r²SCAN gives the Ga_N defect in GaN (q = +4) a net atomic charge from Bader analysis for one Ga atom 0.7 Å from the center of the defect of 0.61 e, a mean QTAIM charge q(Ga) of 2 atoms 2.3 Å from the centre of the defect of 1.43 e, a net atomic charge from Bader analysis for one Ga atom 2.5 Å from the center of the defect of 1.50 e, a mean QTAIM charge q(N) of 2 atoms 2.6 Å from the centre of the defect of -1.60 e, a net atomic charge from Bader analysis for one Ga atom 2.9 Å from the center of the defect of 1.50 e and a mean QTAIM charge q(N) of 2 atoms 2.9 Å from the centre of the defect of -1.58 e.
r²SCAN predicts that the C_O-F_O complex in β-Ga₂O₃ (charge state +1, at the O site coordinated by 3 Ga at 1.84–1.94 Å) has a net atomic charge from Bader analysis for one Ga atom 2.8 Å from the center of the defect of 1.94 e, a net atomic charge from Bader analysis for one O atom 2.9 Å from the center of the defect of -1.15 e, a net atomic charge from Bader analysis for one O atom 3.0 Å from the center of the defect of -1.30 e, a net atomic charge from Bader analysis for one Ga atom 3.1 Å from the center of the defect of 1.71 e, a net atomic charge from Bader analysis for one O atom 3.2 Å from the center of the defect of -1.31 e and a net atomic charge from Bader analysis for one Ga atom 3.3 Å from the center of the defect of 1.89 e.
r2SCAN on r2SCAN+rVV10 geometries predicts that a surface Ga atom (bonded to 3 O, and to C of the adsorbate; 2.2 Å below the adsorbate-free surface's top heavy atom) beside intact adsorbed CO on amorphous InGaZnO₄ bearing 6.9 OH groups per square nanometer (adsorbate coverage of 0.86 per nm²) (remark: one small patch, and a learned potential made the glass; the surface is metastable, as it has a lower form; at best metastable, as a reacted form is lower; a bond of the surface opens) has a ground-state q_Bader(Ga) of 1.69 e and a q_Bader(Ga) with the core hole (hole charge included) of 2.02 e.